Computed values

## Sc4AlN5 (R-3m)
PW91 results
remark: doubtful: the gap is so narrow that the bands may be inverted
average electron effective mass: 0.27 mₑ